Within DFT (PBEsol), Nb2 O10 Ta1 V1 (Cm, No. 8) (pressure: 5 GPa) is found to have a harmonic average of the effective mass of holes over crystal directions of 1.946 mₑ. Within DFT (PBE), ordered Ge1.5Si1.5N4 (Cc, No. 9) (-1% (100) biaxial strain) (remark: doubtful) is found to have a harmonic average of the effective mass of holes over crystal directions of 1.476 mₑ.